DFT results

monoclinic C₄H₅F₂NO₂ [P2₁/c]
functional: rVV10
remark: doubtful
hole effective mass (harmonic mean over directions): 8.150 m_e

tetragonal strontium lead oxide Sr₃Pb₅O₈ [I4mm], constrained to the Ba₃Pb₅O₈ lattice
functional: PBEsol
remark: doubtful
hole effective mass (harmonic mean over directions): 2.179 m_e

CuBiO2 [Pma2]
functional: rev-vdW-DF2
remark: doubtful
hole effective mass (harmonic mean over directions): 1.917 m_e

tetragonal YGeTaO₆ [P4₂nm]
functional: mBJ
hole effective mass (harmonic mean over directions): 2.857 m_e